First-principles data

Formula  Symmetry  Functional  Remark  Result
tetragonal Al₂BaTe₄  P4/nbm  r2SCAN+rVV10  -  modulus of elasticity in shear 16 GPa; Young's modulus (Y) 40 GPa
tetragonal Al₇Co₂Fe₂  I4/mmm  r2SCAN  -  D_calc 5.12 g/cm³; energy above the convex hull of competing phases 11 meV atom⁻¹; energy of cohesion 4.34 eV per atom; density of states at the Fermi level 0.19 per eV per atom
Na24Er7YBr48  P-1  r2SCAN+rVV10  4f moments left out  net magnetization 0.00 μB/atom
MgGa2GeN4  I-42m  the study of doping limits (r2SCAN, against HSE06's band edges)  -  E_CBM − E_pin for n-type doping 0.78 eV; E_pin(p-type) − E_VBM 1.72 eV